{"formula": "amorphous In-Ga oxide (In:Ga = 1:2)", "case": "Ga atom (bonded to 5 O; 3.36 Å from the defect) at interstitial H (charge -1; as H on metal; nearest metals Ga at 1.6 Å, Ga at 2.2 Å, Ga at 2.6 Å, In at 2.8 Å and Ga at 3.1 Å)", "xc": "LAK on r2SCAN geometries", "remark": "such values missed their lab check; a learned potential made the glass; usually not the lowest form at this charge", "⁷¹Ga quadrupolar coupling constant C_Q [MHz]": 20.9}
{"formula": "rutile TiO2 with 1 W for Ti and 2 N for O in 16 formula units", "case": "lowest arrangement found, stress-free, space group Fmm2", "xc": "r2SCAN+rVV10", "remark": "not checked against measurements", "mean bond distance around Ti [Å]": 1.957, "shortest Ti bond length [Å]": 1.883, "effective coordination number (ECN) of titanium": 5.9, "largest deviation of Ti from its ideal lattice site [Å]": 0.09, "mean bond distance around W [Å]": 1.912, "shortest W bond length [Å]": 1.804}